| compound | symmetry | functional | energy above hull [meV/atom] | cohesive energy [eV/atom] | density [g/cm³] | formation energy with spin-orbit coupling [eV/atom] |
|---|---|---|---|---|---|---|
| Pu2Li3Br8 | #2 | r2SCAN+rVV10 | 51 | 3.65 | 5.23 | -1.752 |